compound & symmetry & case & functional & remark & result \\
\hline
amorphous In-Ga oxide (In:Ga = 1:2) & - & In atom (bonded to 5 O at 2.06 to 2.34 Å), defect-free, quenched sample 5 & HSE06 on r²SCAN geometries & such values missed their lab check, which had only other elements; a learned potential made the glass & ¹¹⁵In quadrupole coupling C_Q (eQV_zz/h) -166 MHz \\
Ga7AlAs8 & F-43m & Cl on As's site, an ordered alloy, on the 16e site with 4 Ga neighbours at a mean 2.46 Å & r²SCAN & - & chlorine Bader net charge at a total defect charge of +2 -0.67 e; chlorine Bader net charge at a total defect charge of 0 -0.70 e \\
Ga atom dissolved interstitially in amorphous Ta39Al14N47 & - & relaxed from the largest voids, site-averaged & r²SCAN & not checked against measurements; a learned potential made the glass & heat of solution relative to bulk Ga 1.80 eV \\
Si(001)/Si4O5N2 system & - & Si dangling bond (backed by three Si, a centre of the Pb family) with added NH2 near the interface, 0.9 Å from interface 1 on the Si side & HISS & one site in one model; the site was built around H, so may be tight; a lower structure may be missing; not checked against measurements & binding energy with respect to a gas-phase NH2 radical, positive when bound, with charge q = 0 before and after 2.45 eV; binding energy (positive if bound) relative to a free NH2 radical, Fermi level at the VBM of Si 2.45 eV; binding energy relative to an isolated NH2 radical (positive if bound), EF at the middle of the Si gap 2.45 eV; binding energy of NH2 relative to the free radical (positive = bound), Fermi energy at the Si conduction band edge 2.45 eV \\
amorphous In-Ga-O with In:Ga = 3:1 & - & In atom (bonded to 6 O at 2.15 to 2.21 Å), melt-quench model no. 8, without defects & HSE06 on r²SCAN geometries & such values missed their lab check, which had only other elements; a learned potential made the glass; the sign means little, as η is near 1 & ¹¹⁵In quadrupole coupling C_Q (eQV_zz/h) 111 MHz \\
O vacancy with 2 N in place of 2 O beside it near the interface of orthorhombic HfO2(100) on amorphous SiO2 & - & at a depth of 0.3 Å in orthorhombic HfO2, measured from interface 1 & r²SCAN & one site in one model; one charge is only metastable; the defect moves or rebonds away from this site; includes a wider rearrangement of the stack; the same calculation in HSE06 missed its lab check & thermodynamic transition level (0/-1) with respect to the valence band maximum of orthorhombic HfO2 4.92 eV \\
InAlP2 in the P-4m2 structure with 12.5% Zn occupancy of the In sublattice (1.4×10²¹ cm⁻³) & - & chemically ordered alloy, periodic neutral impurities, r2SCAN lattice of the undoped host, spin-orbit coupling neglected & HSE06 on r²SCAN geometries & this method missed its lab check & optical effective mass m*_opt (undoped host, rigid bands, same hole concentration) 0.667 m_0; unscreened plasma frequency ħω_p (rigid-band model of the undoped host, same hole density) 1.68 eV \\
InGaZnO4 in the amorphous state & - & one Kr atom, bottleneck geometry for a single cell: centre to nearest atom of the empty glass 0.84 Å, shortest guest–glass separation Kr···Zn 2.53 Å & r²SCAN on r²SCAN+rVV10 geometries & not checked against measurements; a learned potential made the glass; bonds of the glass change; the gas only turns or shifts at the saddle; one of the path's saddles is unconfirmed, so the barrier may be too low; a lower path may be missing & gas permeation barrier, taken as the maximum insertion energy along the easiest path through the glass with respect to the free gas 5.43 eV; diffusion barrier (highest point on the lowest-barrier path through the glass, relative to the lowest-energy site) 2.84 eV \\
amorphous multicomponent oxide with In, Ga and Zn cations in a mole ratio of 2:1:3 & - & O atom (neighbours Zn at 2.10 Å (which has 5 O), In at 2.20 Å (5 O), In at 2.27 Å (5 O), In at 2.33 Å (6 O); 2.66 Å from the defect) at an O vacancy (charge +2; the missing O was bonded to 2 In and 2 Zn; nearest metals Zn at 2.5 Å, Zn at 2.5 Å, In at 2.5 Å, In at 3.0 Å and Zn at 3.1 Å) & LAK with a full core hole on r²SCAN geometries & such values missed their lab check; a learned potential made the glass & O K-edge XAS onset shift vs. the same atom in the defect-free structure -0.61 eV; defect-induced shift of the same atom's O K-edge absorption centroid -0.49 eV \\
Si2N2O (disilicon dinitride oxide) & Cmc21 & interstitial Al diffusion, path: the lowest for long-range travel along one line, charge +3 & r²SCAN & not checked against measurements & diffusion barrier 0.82 eV; migration volume ΔVm = ∂Em/∂P 16.1 Å3; biaxial strain sensitivity of the activation energy for migration, (001) plane, tension positive -195 meV/%; dE_m/dε (uniaxial stress ∥ [100], tensile ε > 0) 65 meV/% \\
a single Al adatom on Ta(110) under 3% of biaxial compression & - & - & r²SCAN+rVV10 & - & nearest-neighbor Ta distance at the saddle point of the minimum-barrier hop 2.63 Å; adatom z coordinate at the saddle point of the easiest hop, with the clean surface's topmost atom at z = 0 2.10 Å; Bader charge at the transition state of the lowest-barrier hop 0.15 e; absolute Hirshfeld spin moment of the adatom at the saddle point of the easiest hop 0.00 μ_B \\
the reaction Mo((CH3)3CN)2(N(CH3)2)2* → Mo(CH3C(CH2)(CH3)N)((CH3)3CN)(N(CH3)2)2* + H* on Si-terminated tetragonal MoSi2(112) precovered with 4.8 CH3 per nm² & - & 1.65 nm² cell & harmonic transition-state theory on optB88-vdW//rev-vdW-DF2 & the same calculation in rev-vdW-DF2 missed its lab check on clean surfaces' barriers; the surface itself rearranges; the layer rearranges into a higher form than its reference, and a lower one may exist; may be too fast, as any rise to the separated fragments isn't counted & log10 k_fwd (s⁻¹) at 200 °C -20.6; log10 k_fwd (s⁻¹) at 300 °C -15.8; log10 k_fwd (s⁻¹) at 400 °C -12.4; log₁₀ of the reaction probability per gas-surface collision at 300 °C, without blocking by the layer -27.5 \\
diffusion of the pair of substitutional As and a vacancy on Si sites along the (131) twin boundary in C54 TiSi2 & - & axis convention a < b < c (shortest to longest) & RPBE & not checked against measurements & defect formation energy at the boundary minus that of the same defect in bulk TiSi2 -1.18 eV \\
antipolar orthorhombic (Pbca) HfO2 doped with 12.5 cat.% Y, charge-compensated by oxygen vacancies on 3.12% of the O sites & - & polar-phase (001) in-plane lattice, ε∥ = +2%, this phase in its lowest-energy epitaxial orientation, single quasirandom Hf28Y4O62 supercell & HSE06 on r²SCAN+rVV10 geometries & not checked against measurements & ΔE relative to the polar Pca2_1 film -11.4 meV per formula unit \\
amorphous In-Zn-O with In:Zn = 5:1 & - & In atom (bonded to 6 O; to 5 O without the defect; 2.80 Å from the defect) at interstitial H (charge +1; as a hydroxyl; nearest metals Zn at 2.5 Å, Zn at 2.5 Å, In at 2.7 Å, In at 2.7 Å and In at 2.8 Å) & HSE06 on r²SCAN geometries & such values missed their lab check, which had only other elements; a learned potential made the glass & ¹¹⁵In quadrupole coupling C_Q (eQV_zz/h) 186 MHz \\
H_i near the SiO2/Si0.75Ge0.25(110) interface, Si0.75Ge0.25 strained to Si & - & 9.4 Å into the Si0.75Ge0.25 from interface 2, bonded to 1 Ge + 1 Si at charge +1, bonded to 1 Si at charge -1, Fermi level at the VBM of Si0.75Ge0.25, against H2 molecules & r²SCAN & one site in one model; includes a wider rearrangement of the stack; not checked against measurements & ΔHf (q = +1) 1.28 eV; ΔHf (q = 0) 1.73 eV \\
Mn segregated at the fcc Ir Σ5 (310)[001] symmetric tilt GB & - & Ir-site substitution, solute areal density 1.07 nm⁻² & PBEsol + Landauer transport & the same calculation in r2SCAN missed its lab check on pure metals' clean boundaries; what a magnetic solute adds depends strongly on the functional; may not be converged & excess specific resistance relative to the clean boundary -0.002 fΩ m²; specific resistance 0.782 fΩ m²; average probability of electron reflection 61.7 %; Landauer conductance per unit area 0.7887 ×10¹⁵ S/m² \\
single Zr adatom at an A step (with a square microfacet) of Hf(0001) & - & - & transition-state theory on r²SCAN+rVV10 with PBEsol's prefactor & this method missed its lab check on barriers; the slab's magnetism may be an artefact & k_edge per path for hopping along the step foot (T = 25 °C) 480 s⁻¹; k_edge per path for hopping along the step foot (T = 100 °C) 45000 s⁻¹; k_edge per path for hopping along the step foot (T = 250 °C) 8e+06 s⁻¹; k_edge per path for hopping along the step foot (T = 400 °C) 1.4e+08 s⁻¹ \\
Si (elemental silicon) & - & O–N defect pair (O_i–N_Si), spin-polarized, total moment 1 μB at charge state 0 and 0 μB at charge state -1 & HISS & such barriers missed their lab check, and real ones can be far lower & electron capture barrier Eb (classical, CCD, initial charge state q = 0) 0.01 eV; electron capture barrier from Marcus theory (initial charge state 0) 0.01 eV; non-radiative hole-capture barrier by Marcus theory, starting from charge state -1 0.98 eV \\
GaN (gallium(III) nitride) & - & Ge–Fe defect pair (Ge_Ga–Fe_Ga), charge +1, spin 5/2, about Cs symmetry, nucleus: Ga with 4 N at 1.94 to 1.95 Å, 3.19 Å from the atom with the most spin, mean of 2 alike & HSE06 & - & ⁶⁹Ga nuclear quadrupole coupling eQV_zz/h -2.71 MHz; asymmetry parameter η 0.82; N↑ − N↓ in the atom's Voronoi cell 0.009 electrons; spin-up minus spin-down s occupation in the atom's PAW sphere 0.002 electrons; p-orbital spin population in the atom's PAW sphere 0.005 electrons; d contribution to the site's PAW-sphere spin magnetisation 0.004 electrons \\
wurtzite AlN & P63mc & O on N's site next to Zr on Al's site, charge -1, spin 1/2, about Cs symmetry, nucleus: Zr with 1 O at 2.11 Å and 4 N at 2.11 to 2.80 Å, part of the defect and with the most spin & PBEsol on HSE06 geometries & not checked against measurements & ⁹¹Zr quadrupole coupling constant CQ 25.8 MHz \\
gas-phase oxidative addition Rh(C2H4)Cp + SiHCl3 → RhH(SiCl3)(C2H4)Cp & - & - & ωB97M-V//ωB97X-D3(BJ) & - & Eckart tunneling correction factor for the highest transition state at 100 °C 1; Eckart tunneling correction factor for the highest transition state at 200 °C 1; Eckart tunneling correction factor for the highest transition state at 300 °C 1; Eckart tunneling correction factor for the highest transition state at 400 °C 1 \\
Ge- and Ce-codoped o-Hf0.5Zr0.5O2 (Pca2₁), Ge at 3.12% and Ce at 3.12% of the cation sublattice & - & cell and ions relaxed to zero stress, single Hf15Zr15GeCeO64 SQS cell, single-domain state, 1 along the long axis, 3 along P measured from the fluorite phase & PBEsol & not checked against measurements & stress-form piezoelectric constant (e33) -1.53 C m⁻²; stress-form piezoelectric constant (e31) -1.68 C m⁻²; stress-form piezoelectric constant (e32) -1.61 C m⁻²; stress-form piezoelectric constant (e15) -0.25 C m⁻²; stress-form piezoelectric constant (e24) 0.76 C m⁻² \\
alpha-aluminium oxide & - & Y–Ge defect pair (Y_Al–Ge_Al), ground-state configuration in each charge state & DD-r²SCAN & not checked against measurements & relaxation volume in charge state +1 with the Fermi level at the valence band maximum 13.6 Å3; defect relaxation volume in charge state +1 at EF = E_CBM 21.6 Å3; biaxial strain coefficient of the formation energy ((001) plane, tensile strain positive) in charge state +1, Fermi energy at the valence-band maximum -414 meV/%; slope of defect formation energy vs. tensile strain, uniaxial stress along [100], charge +1, Fermi level at the valence band edge -146 meV/% \\
MgO (magnesia) & - & Ti–Al defect pair (Ti_Mg–Al_Mg), charge +1, spin 1, about C2v symmetry, nucleus: Ti with 6 O at 2.14 to 2.17 Å, part of the defect and with the most spin & HSE06 & transition-metal guests' couplings missed their lab check; much of the isotropic part may be the PAW potential's error; the orbital term is left out, and may be large & ⁴⁷Ti isotropic hyperfine coupling constant 38.1 MHz \\
the reaction (CH3)3CNH2* → CH3C(CH2)(CH3)NH2* + H* on Rh(111) precovered with 1.9 acac per nm² & - & 1.57 nm² cell, acac: acetylacetonate & rev-vdW-DF2 & - & carbon-hydrogen distance in the activated complex (bond being broken) 1.56 Å; magnitude of the imaginary vibrational wavenumber at the saddle point, slab kept rigid 939 cm^-1; net Bader charge of the adsorbate at the transition state 0.20 e; ZPE difference between transition state and initial state -0.15 eV \\
tetragonal-phase (P4mm) BaTiO3 (001) capacitor with a SrO-ended SrRuO3(001) lower electrode and a SrO-ended SrVO3(001) upper electrode, shorted & - & 17 cation planes thick, ending in TiO2, cubic perovskite SrRuO3 and cubic perovskite SrVO3 strained to fit the film, abrupt single-domain model, polarized away from the top interface, at the interface that the polarization points toward & r²SCAN+rVV10 & not checked against measurements & number of contacts from film Ti to electrode O, normalized by interface area 6.4 per nm²; closest Ti(film)···O(electrode) contact 1.82 Å; interatomic distance averaged over Ti(film)···O(electrode) contacts 1.82 Å; number of contacts from film O to electrode Sr, normalized by interface area 25.4 per nm²; closest O(film)···Sr(electrode) contact 2.83 Å; interatomic distance averaged over O(film)···Sr(electrode) contacts 2.83 Å \\
a P vacancy near the interface of pseudomorphic In0.5Ga0.5P on GaAs(001) & - & 0.7 Å into the In0.5Ga0.5P from interface 1, at a site bonded to 3 Ga + 1 In, Fermi level at the VBM of GaAs, against black P & HSE06 & one site in one model; not checked against measurements & ΔHf (q = +3) 3.09 eV; ΔHf (q = +2) 2.98 eV; ΔHf (q = +1) 2.50 eV; ΔHf (q = 0) 3.15 eV \\
bare (110) face of W & - & one impact of a neutral 25 eV Xe atom, target at 0 K, bombarded at normal incidence, line of incidence 0.87 Å from W in the surface plane and 0.84 Å from W 2.1 Å beneath it, depth zero at the highest host atom, negative on the vacuum side & r²SCAN molecular dynamics & one trajectory, not a mean & change in potential energy ΔU at t = 1.3 fs -0.05 eV; change in potential energy ΔU at t = 11.6 fs -0.07 eV; change in potential energy ΔU at t = 22.3 fs 0.01 eV; change in potential energy ΔU at t = 33 fs 0.55 eV; change in potential energy ΔU at t = 44.1 fs 4.32 eV; change in potential energy ΔU at t = 54.8 fs 13.38 eV \\
Ge–Ge oxidation by H2O2(aq) in the Ge(GeH3)3-GeH3 cluster model of Ge & - & oxidation by a one-step mechanism, 1 mol dm⁻³ etchant, 3 explicit water molecules added & ωB97M-V/SMD//B3LYP-D4 & this method missed its lab check & electronic energy of the transition state relative to the separated reactants (2 Ge-O bonds form, Ge-Ge breaks and O-O breaks) 116.3 kJ/mol \\
InAs (indium(III) arsenide) & F-43m & constant hydrostatic P = −2 GPa, tension ∥ [100], other σij relaxed, σ and ε referenced to the state under P alone & r²SCAN & - & H(ε = 30%) − H(ε = 0) in tension 404.8 meV atom⁻¹; H(ε = 32.5%) − H(ε = 0) in tension 461.7 meV atom⁻¹; H(ε = 35%) − H(ε = 0) in tension 518.5 meV atom⁻¹; H(ε = 37.5%) − H(ε = 0) in tension 574.3 meV atom⁻¹; H(ε = 40%) − H(ε = 0) in tension 627.3 meV atom⁻¹ \\
(10-10) facet of LaCl3 & - & top La atom (originally bonded to 8 Cl) carrying 3 SCH3 (the surface has 3 Cl fewer), 1.96 nm² surface cell & r²SCAN+rVV10 & - & net Bader charge on the La atom 2.06 e; overall QTAIM (Bader) charge of the ligands -1.78 e; outward shift of the La atom 0.04 Å; shortest La–surface bond length 2.90 Å; remaining back-bond count of the La atom to the surface 5 \\